DFT results

formula & symmetry & system & functional & remark & result \\
\hline
orthorhombic TiSi$_{2}$ (titanium disilicide) & No. 70 & suspended 0.57 nm diameter [010]-oriented nanowire, axes chosen so that a < b < c, 15-atom Ti$_{5}$Si$_{10}$ repeat unit & r2SCAN & partly reconstructed from the ideal cut & Fermi-level density of states D(E$_{F}$) after broadening (E$_{F}$ lying in the energy gap) 0.0076 states/(eV atom) \\
otherwise Cl-terminated Si(001)-(2×1) & - & reaction SiH3CH3(g) → SiH2CH3* + H* (dissociative adsorption) at the two atoms of one dimer (bare Si and bare Si), in-plane supercell area 2.36 nm² & RPBE//r2SCAN+rVV10 & r2SCAN+rVV10 missed its lab check on barriers & ΔE‡ (from the adsorbed state) 0.31 eV; saddle-point energy relative to the separated reactants 0.18 eV; reverse activation barrier E$_{a}$(rev) 1.85 eV \\
gaseous AlH(NEt2) & - & name: (diethylamido)hydridoaluminium & ωB97X-D3(BJ) & - & Hirshfeld charge of the aluminum atom 0.31 e; Hirshfeld charge of the monatomic H ligand on the Al center -0.16 e; q$_{Hirshfeld}$(NEt2) -0.16 e; Hirshfeld spin on Al 0.79; Hirshfeld N$_{α}$ − N$_{β}$ for the terminal H on the central Al 0.11; NEt2 Hirshfeld spin population 0.11 \\
SiBr$_{2}$I adsorbate on NbSi$_{2}$(10$\bar{1}$2), Si-terminated & - & - & optB88-vdW//rev-vdW-DF2 & the same calculation in rev-vdW-DF2 missed its lab check & formation energy w.r.t. HBr(g) + SiH$_{4}$(g) + HI(g) + H$_{2}$(g) -3.62 eV \\